DFT results

Task: estimate the DFT (LDA) result for AlIn2Ga2P5 (aluminum indium gallium phosphide) (I-4m2).
Answer: atomic volume 22 Å^3/atom